Computed values

With LAK on r2SCAN geometries, we obtain for an In atom (with a share of the trapped electrons; neighbours O at 2.14, 2.25, 2.26, 2.29 and 2.46 Å; nearest metal Zn at 2.69 Å; 1.94 Å from the defect) at an O vacancy (charge 0; the missing O was bonded to 1 In and 3 Zn; nearest metals Zn at 1.6 Å, Zn at 1.8 Å, In at 1.9 Å, Zn at 2.5 Å and Ga at 3.3 Å) in a-InGaZnO4 (remark: such values missed their lab check, which had only other elements; a learned potential made the glass) a ¹¹⁵In C_Q of -231 MHz and an EFG asymmetry parameter η of 0.59.